In3Ga4P3As4 in R3m, #160, cadmium dopant on an indium site (next to 4 As), 1-in-9 replacement | LDA (remark: doubtful: it includes the strain energy of another functional's geometry) | substitution energy 0.62 eV
SrPdF4 in I4/mcm, Pb substituting for Sr, 1 in 4 | PBEsol | substitution energy 4.85 eV
YRh2PtB in P2/m, Hf substituting for Y, 1 in 6 | PBEsol | substitution energy 0.68 eV
ordered In0.625Ga0.375Se in P3m1, #156, aluminum dopant on an indium site (site 5 of 5), 1-in-15 replacement | r2SCAN+D3(BJ) | substitution energy -0.44 eV
TaNb2VN4 in P-6m2, Cr substituting for V, 1 in 4 | HSE06 (remark: doubtful: it includes the strain energy of another functional's geometry) | substitution energy 3.03 eV
GeSi11 in P31m, Al substituting for Si (site 5 of 5), 1 in 66 | PBEsol (remark: doubtful) | substitution energy 0.64 eV
MgInAlO4 in Cm, #8, silicon dopant on an aluminum site (4-fold site), 1-in-4 replacement | PBEsol | substitution energy 2.08 eV
ScIr2Ga7 in Fmmm, #69, aluminum dopant on a gallium site (4-fold site), 1-in-21 replacement | r2SCAN+SOC (remark: doubtful: it includes the strain energy of another functional's geometry) | substitution energy -0.29 eV